Calculated properties

InGaZnO4 in the amorphous state, O atom (bonded to 2 Ga and 2 Zn; 3.42 Å from the defect) at an O vacancy holding two H (charge +2; as one H on metal and a hydroxyl; the missing O was bonded to 2 Ga and 1 Zn; nearest metals Ga at 2.0 Å, Zn at 2.1 Å, Ga at 2.5 Å, Ga at 3.1 Å and In at 3.4 Å); DFT-r2SCAN (remark: such values missed their lab check; a learned potential made the glass); ¹⁷O quadrupolar coupling constant C_Q: 3.23 MHz; asymmetry ηQ of the quadrupole coupling tensor: 0.44